Calculated properties

1. La6GeBi2Te3 (C2/m), neutral antisite Ge on the Bi sublattice, 36-atom cell: r²SCAN density of states within about 0.4 eV of the Fermi energy 0.355 states/eV per atom
2. Cu2GeTe3 (P1): r²SCAN density of states within about 0.4 eV of the Fermi energy 0.258 states/eV per atom
3. hexagonal Ta2N (P-31m), Se substitutional on N (site 2 of 2), 1 in 9: r²SCAN density of states within about 0.4 eV of the Fermi energy 0.401 states/eV per atom
4. Al2Pt2Mo7Nb5 (Pm), neutral antisite Mo on the Al sublattice (next to 7 Mo and 5 Nb), 32-atom cell: r²SCAN density of states within about 0.4 eV of the Fermi energy 0.834 states/eV per atom